DFT results

Task: estimate the r2SCAN meta-GGA result for IrCd2 (space group Fm-3m) (on the lattice of IrIn2).
Answer: average nearest-neighbor distance 2.754 angstrom and average nearest-neighbor distance at the 4-coordinate Cd site 2.754 angstrom

Q: What does r2SCAN meta-GGA give for SrCaMgPSb (space group Cmc21) (on the lattice of SrCaMgAsSb)?
A: The average nearest-neighbor distance is 2.830 angstrom and the average nearest-neighbor distance at the 6-coordinate P site is 2.927 angstrom.

Q: What does r2SCAN meta-GGA give for intermetallic Zr₂AgCu (space group P4mm) (fixed Ti₂AgCu cell)?
A: The average nearest-neighbor distance is 2.649 angstrom and the average nearest-neighbor distance at the 14-coordinate Zr site is 2.946 angstrom.

Task: estimate the DFT (PBEsol) result for ZnAs₂ (zinc arsenide) (space group P3̄m1) (fixed HgAs₂ cell).
Answer: average nearest-neighbor distance 2.724 angstrom and average nearest-neighbor distance at the 6-coordinate Zn site 2.998 angstrom

Q: What does r2SCAN meta-GGA give for Ni₂B (nickel boride) (space group I4/mcm) (ε = +2.4% along [001], all other strain components zero)?
A: The average nearest-neighbor distance is 2.122 angstrom, the shortest bond length from Ni to its first coordination sphere is 2.122 angstrom and the first-shell Ni bond distance (max.) is 2.737 angstrom.

Task: estimate the r2SCAN meta-GGA result for chalcopyrite Ga₀.₅Al₀.₅P ((001)-plane biaxial strain: +3%, cell clamped out of plane).
Answer: average nearest-neighbor distance 2.412 angstrom, shortest bond length from Al to its first coordination sphere 2.412 angstrom and first-shell Al bond distance (max.) 2.412 angstrom

Task: estimate the r2SCAN meta-GGA result for intermetallic W₆PtAl (space group Pm3̄) (fixed Nb₆PtAl cell).
Answer: average nearest-neighbor distance 2.636 angstrom and average nearest-neighbor distance at the 14-coordinate W site 3.008 angstrom

Task: estimate the r2SCAN meta-GGA result for intermetallic Zr₅Ru (space group Cmmm) (fixed Nb₅Ru cell).
Answer: average nearest-neighbor distance 2.731 angstrom and mean radius of the first coordination shell around the zirconium site 2.999 angstrom

Q: What does r2SCAN meta-GGA give for orthorhombic ZrSrO₃ (space group Pnma) (sheared by +6.75% between the [010] and [100] axes)?
A: The average nearest-neighbor distance is 2.178 angstrom, the shortest bond length from Sr to its first coordination sphere is 2.510 angstrom and the first-shell Sr bond distance (max.) is 3.012 angstrom.

Q: What does r2SCAN meta-GGA give for Ruddlesden-Popper Fe₂Sr₃O₆ (space group I4/mmm) (sheared by +4.5% between the [001] and [110] axes) (remark: not the ground state)?
A: The average nearest-neighbor distance is 2.085 angstrom, the shortest bond length from Fe to its first coordination sphere is 1.893 angstrom and the first-shell Fe bond distance (max.) is 1.979 angstrom.

Task: estimate the r2SCAN meta-GGA result for intermetallic BaCa₂LaIr (space group P4/mmm) (fixed BaCa₂LaNi cell).
Answer: average nearest-neighbor distance 3.045 angstrom and average nearest-neighbor distance at the 6-coordinate Ir site 2.860 angstrom

Q: What does r2SCAN meta-GGA give for Pb₃ZnTe₄ (lead zinc telluride) (space group C2/m) (fixed Pb₃CdTe₄ cell)?
A: The average nearest-neighbor distance is 3.078 angstrom and the average nearest-neighbor distance at the 6-coordinate Zn site is 3.006 angstrom.